{"formula": "Cu(dmap)2 adsorbed on Al-terminated θ-CuAl2(001) precovered with 21.9 Cu per nm²", "case": "1.83 nm² cell, dmap: 1-dimethylamino-2-propoxide", "xc": "rev-vdW-DF2", "remark": "this method missed its lab check on clean surfaces; the surface itself rearranges; a bond is so stretched that an adsorbate may be little more than its pieces; the layer has a lower arrangement that the search missed; the layer is metastable; the clean surface was searched harder than the layer", "change in adsorption energy from the clean surface (positive if weaker) [eV]": 0.65}
{"formula": "SiH(SiH3)2-SiH3 + H2O2 + H3O⁺ in water, oxidation at the Si-Si bond (cluster model of silicon)", "case": "3 additional explicit water molecules, 1 M preassociated etchant, single-step oxidation", "xc": "PBE0-D3(BJ)/SMD//B3LYP-D4", "remark": "this method missed its lab check; the change with temperature is unreliable", "log10 of the Eyring rate per bond in s⁻¹ (80 °C, 1 mol/L of preassociated etchant)": -7.5}
{"formula": "clean bixbyite In2O3(111) surface", "case": "I atom (in H2ISi; bonded to Si) of reacted SiH2I2 (split into H2ISi (on O) and I (on In)), surface coverage 0.56 nm⁻²", "xc": "r²SCAN+rVV10", "remark": "other products may be lower", "bond length I-Si [Å]": 2.54, "height above the adsorbate-free surface's top heavy atom [Å]": 1.7}
{"formula": "Al/Ru-terminated RuAl(110) with adsorbed AlCl", "xc": "rev-vdW-DF2", "remark": "this method missed its lab check", "adsorption energy (negative if bound) [eV]": -3.02, "formation energy (against Al(s), HCl(g) and H2(g)) [eV]": -2.63}